Simulation summary

Calculations on a Ga atom (bonded to 3 C, and to O of the surface) of intact adsorbed GaEt3 on Ru(0001), with a quarter layer of O in hcp hollows (2×2) (coverage 0.99 per nm²) with r2SCAN+rVV10 (remark: at best metastable, as a reacted form is lower) yield a bond length Ga-C of 2.00 Å, a bond length Ga-O (to the surface) of 2.06 Å and a height above the adsorbate-free surface's top heavy atom of 2.1 Å.
Calculations on a Ga atom (bonded to 3 C, and to N of the surface) of intact adsorbed GaEt3 on amorphous Si3N4 with 4.3 NH2 and 4.3 NH per nm² (coverage 0.86 per nm²) with r2SCAN+rVV10 (remark: one small patch, and a learned potential made the glass; the surface is metastable, as it has a lower form) yield a bond length Ga-C of 2.00 Å, a bond length Ga-N (to the surface) of 2.15 Å and a height above the adsorbate-free surface's top heavy atom of 0.8 Å.
Calculations on a Ga atom (bonded to 3 C, and to O of the surface) of intact adsorbed GaMe3 on (111) face of TiN with a full O adlayer, one-third H-capped, occupying the positions of the missing next N layer (adsorbate coverage of 1.08 per nm²) with r2SCAN+rVV10 (remark: an idealized termination) yield a bond length Ga-C of 1.99 Å, a bond length Ga-O (to the surface) of 2.12 Å and a height above the adsorbate-free surface's top heavy atom of 2.1 Å.